{"formula": "elementary step MoCl4(ads) + Si(ads) → MoCl3(ads) + SiCl(ads) on the Si-terminated (110) surface of Mo5Si3", "xc": "harmonic transition-state theory on RPBE//rev-vdW-DF2", "remark": "the barrier may be far too high, as the path may not begin at the reactant's lowest pose; the path may not begin at the reactant's pose", "log10 of the reverse reaction rate per site in s⁻¹ at unit coverages and 300 °C": -5.4}
{"formula": "H2O2* dissociation to 2 OH* on W(110)", "xc": "harmonic transition-state theory on RPBE//rev-vdW-DF2", "remark": "no saddle, as the path falls straight to the products; a reactant or product has no intact minimum", "log10 of the reverse reaction rate per site in s⁻¹ at unit coverages and 300 °C": -25.5}